DFT results

amorphous Ga-Zn oxide (Ga:Zn = 5:1), Ga atom (bonded to 4 O; 2.54 Å from the defect) at interstitial H (charge +1; as a hydroxyl; nearest metals Ga at 2.4 Å, Ga at 2.5 Å, Ga at 2.5 Å, Zn at 3.0 Å and Ga at 3.1 Å) / DFT-r2SCAN (remark: not checked against measurements; a learned potential made the glass; without the cell's charged background, about 0.2 eV higher per unit of positive charge; with the core hole its sign may differ) / initial-state Ga 1s binding-energy shift (relative to its element's mean in the defect-free film) 0.45 eV / initial-state Ga 1s binding-energy shift (relative to the same atom without the defect) 0.26 eV
non-crystalline Ga-Zn oxide of metal composition Ga:Zn = 1:1, Ga atom (with a share of the trapped electrons; neighbours O at 1.87, 1.88 and 1.95 Å; nearest metal Zn at 2.39 Å; 1.68 Å from the defect) at an O vacancy (charge 0; the missing O was bonded to 2 Ga and 1 Zn; nearest metals Ga at 1.7 Å, Zn at 1.9 Å, Ga at 2.9 Å, Ga at 3.0 Å and Ga at 3.6 Å) / DFT-r2SCAN (remark: not checked against measurements; a learned potential made the glass; includes a lasting rearrangement of the glass; with the core hole its sign may differ) / initial-state Ga 1s binding-energy shift (relative to its element's mean in the defect-free film) -0.01 eV / initial-state Ga 1s binding-energy shift (relative to the same atom without the defect) -0.06 eV
amorphous In-Ga-Zn oxide (In:Ga:Zn = 2:3:1), Ga atom (bonded to 4 O; 3.33 Å from the defect) at interstitial H (charge -1; as a hydroxyl; nearest metals Ga at 2.4 Å, Zn at 2.6 Å, In at 2.8 Å, Ga at 3.0 Å and Ga at 3.1 Å) / DFT-r2SCAN (remark: not checked against measurements; a learned potential made the glass; metals trap two of the electrons, and in HSE06 such forms are almost never as stable as charge +1; includes a lasting rearrangement of the glass; without the cell's charged background, about 0.2 eV higher per unit of positive charge; with the core hole its sign may differ) / initial-state Ga 1s binding-energy shift (relative to its element's mean in the defect-free film) -0.13 eV / initial-state Ga 1s binding-energy shift (relative to the same atom without the defect) -0.06 eV
non-crystalline In-Ga oxide of metal composition In:Ga = 1:2, Ga atom (bonded to 5 O; 3.47 Å from the defect) at an O vacancy with two H 3.5 and 4.1 Å away (charge 0; as two H on metals; the missing O was bonded to 1 In and 2 Ga; the metals nearest to the vacant site are Ga at 2.0 Å, In at 2.0 Å, Ga at 2.3 Å, In at 3.0 Å and In at 3.5 Å) / DFT-r2SCAN (remark: not checked against measurements; a learned potential made the glass; with the core hole its sign may differ) / initial-state Ga 1s binding-energy shift (relative to its element's mean in the defect-free film) -0.16 eV / initial-state Ga 1s binding-energy shift (relative to the same atom without the defect) -0.53 eV
non-crystalline Ga-Zn oxide of metal composition Ga:Zn = 2:1, Ga atom (bonded to 4 O; 3.90 Å from the defect) at interstitial H (charge +1; as a hydroxyl; nearest metals Zn at 2.3 Å, Ga at 2.4 Å, Ga at 2.9 Å, Zn at 3.0 Å and Ga at 3.1 Å) / DFT-r2SCAN (remark: not checked against measurements; a learned potential made the glass; includes a lasting rearrangement of the glass; without the cell's charged background, about 0.2 eV higher per unit of positive charge; with the core hole its sign may differ) / initial-state Ga 1s binding-energy shift (relative to its element's mean in the defect-free film) 0.69 eV / initial-state Ga 1s binding-energy shift (relative to the same atom without the defect) 0.07 eV
amorphous In-Ga-Zn oxide (In:Ga:Zn = 3:1:1), Ga atom (bonded to 4 O; 2.87 Å from the defect) at interstitial H (charge -1; as H on metal; nearest metals In at 1.7 Å, Ga at 2.4 Å, Ga at 2.9 Å, In at 2.9 Å and In at 3.2 Å) / DFT-r2SCAN (remark: not checked against measurements; a learned potential made the glass; usually not the lowest form at this charge; without the cell's charged background, about 0.2 eV higher per unit of positive charge; with the core hole its sign may differ) / initial-state Ga 1s binding-energy shift (relative to its element's mean in the defect-free film) 0.06 eV / initial-state Ga 1s binding-energy shift (relative to the same atom without the defect) 0.15 eV
non-crystalline In-Ga oxide of metal composition In:Ga = 2:1, Ga atom (bonded to 5 O; 3.85 Å from the defect) at an O vacancy holding one H (charge -1; as H on metal; the missing O was bonded to 2 In and 1 Ga; nearest metals Ga at 1.5 Å, In at 2.0 Å, In at 2.6 Å, In at 3.2 Å and Ga at 3.2 Å) / DFT-r2SCAN (remark: not checked against measurements; a learned potential made the glass; it may ionize in a larger cell; metals trap two of the electrons, and in HSE06 such forms are almost never as stable as charge +1; without the cell's charged background, about 0.2 eV higher per unit of positive charge; with the core hole its sign may differ) / initial-state Ga 1s binding-energy shift (relative to its element's mean in the defect-free film) -0.27 eV / initial-state Ga 1s binding-energy shift (relative to the same atom without the defect) -0.12 eV
non-crystalline In-Ga oxide of metal composition In:Ga = 1:1, Ga atom (bonded to 4 O; 2.92 Å from the defect) at an O vacancy with one H 3.2 Å away (charge -1; as H on metal; the missing O was bonded to 1 In and 2 Ga; the metals nearest to the vacant site are In at 1.7 Å, Ga at 1.7 Å, Ga at 2.2 Å, Ga at 2.6 Å and Ga at 3.5 Å) / DFT-r2SCAN (remark: not checked against measurements; a learned potential made the glass; metals trap two of the electrons, and in HSE06 such forms are almost never as stable as charge +1; includes a lasting rearrangement of the glass; without the cell's charged background, about 0.2 eV higher per unit of positive charge; with the core hole its sign may differ) / initial-state Ga 1s binding-energy shift (relative to its element's mean in the defect-free film) 0.01 eV / initial-state Ga 1s binding-energy shift (relative to the same atom without the defect) 0.11 eV
amorphous In-Ga oxide (In:Ga = 3:1), Ga atom (bonded to 4 O; 3.77 Å from the defect) at an O vacancy holding one H (charge -1; as H on metal; the missing O was bonded to 2 In and 2 Ga; nearest metals Ga at 1.8 Å, In at 2.3 Å, In at 2.6 Å, Ga at 3.4 Å and Ga at 3.5 Å) / DFT-r2SCAN (remark: not checked against measurements; a learned potential made the glass; the structure isn't a minimum in HSE06; it may ionize in a larger cell; metals trap two of the electrons, and in HSE06 such forms are almost never as stable as charge +1; includes a lasting rearrangement of the glass; without the cell's charged background, about 0.2 eV higher per unit of positive charge; with the core hole its sign may differ) / initial-state Ga 1s binding-energy shift (relative to its element's mean in the defect-free film) -0.21 eV / initial-state Ga 1s binding-energy shift (relative to the same atom without the defect) 0.09 eV
amorphous In-Ga oxide (In:Ga = 1:5), Ga atom (bonded to 5 O; to 4 O without the defect; 3.56 Å from the defect) at interstitial H (charge -1; as H on metal; nearest metals Ga at 1.5 Å, In at 2.2 Å, Ga at 2.7 Å, Ga at 3.1 Å and Ga at 3.2 Å) / DFT-r2SCAN (remark: not checked against measurements; a learned potential made the glass; usually not the lowest form at this charge; without the cell's charged background, about 0.2 eV higher per unit of positive charge; with the core hole its sign may differ) / initial-state Ga 1s binding-energy shift (relative to its element's mean in the defect-free film) -0.39 eV / initial-state Ga 1s binding-energy shift (relative to the same atom without the defect) -0.64 eV
amorphous Ga2O3 (a-Ga2O3), Ga atom (bonded to 5 O; 3.56 Å from the defect) at an O vacancy (charge +2; the missing O was bonded to 3 Ga; nearest metals Ga at 1.7 Å, Ga at 2.1 Å, Ga at 2.8 Å, Ga at 3.1 Å and Ga at 3.6 Å) / DFT-r2SCAN (remark: not checked against measurements; a learned potential made the glass; includes a lasting rearrangement of the glass; without the cell's charged background, about 0.2 eV higher per unit of positive charge; with the core hole its sign may differ) / initial-state Ga 1s binding-energy shift (relative to its element's mean in the defect-free film) -0.01 eV / initial-state Ga 1s binding-energy shift (relative to the same atom without the defect) 0.39 eV
a-In–Ga–Zn–O with cation ratio In:Ga:Zn = 1:4:1, Ga atom (bonded to 4 O; 3.48 Å from the defect) (the higher in shift of 2 such) at an O vacancy (charge +2; the missing O was bonded to 3 Ga; nearest metals Ga at 2.4 Å, Ga at 2.7 Å, Ga at 2.9 Å, Ga at 3.3 Å and Ga at 3.5 Å) / DFT-r2SCAN (remark: not checked against measurements; a learned potential made the glass; without the cell's charged background, about 0.2 eV higher per unit of positive charge; with the core hole its sign may differ) / initial-state Ga 1s binding-energy shift (relative to its element's mean in the defect-free film) 0.60 eV / initial-state Ga 1s binding-energy shift (relative to the same atom without the defect) 0.16 eV
a-In–Ga–Zn–O with cation ratio In:Ga:Zn = 1:2:1, Ga atom (bonded to 4 O; 2.30 Å from the defect) at interstitial H (charge +1; as a hydroxyl; nearest metals Ga at 2.3 Å, Ga at 2.6 Å, In at 2.7 Å, Ga at 2.8 Å and In at 3.0 Å) / DFT-r2SCAN (remark: not checked against measurements; a learned potential made the glass; without the cell's charged background, about 0.2 eV higher per unit of positive charge; with the core hole its sign may differ) / initial-state Ga 1s binding-energy shift (relative to its element's mean in the defect-free film) 0.18 eV / initial-state Ga 1s binding-energy shift (relative to the same atom without the defect) 0.41 eV
amorphous InGaZnO4 generated with a cooling rate of 3 K/ps, Ga atom (bonded to 5 O; to 4 O without the defect; 3.79 Å from the defect) at an O vacancy holding two H (charge +2; as one H on metal and a hydroxyl; the missing O was bonded to 2 In and 2 Zn; nearest metals In at 2.1 Å, In at 2.1 Å, Zn at 2.2 Å, Zn at 2.5 Å and Ga at 3.4 Å) / DFT-r2SCAN (remark: not checked against measurements; a learned potential made the glass; without the cell's charged background, about 0.2 eV higher per unit of positive charge; with the core hole its sign may differ) / initial-state Ga 1s binding-energy shift (relative to its element's mean in the defect-free film) -0.04 eV / initial-state Ga 1s binding-energy shift (relative to the same atom without the defect) 0.21 eV